First-principles data

Compound  Space group  Functional  Interband ε2 at 3 eV  Interband ε2 at 5 eV
FrAuTl2  Cmcm  DFT (r2SCAN)  10  3.5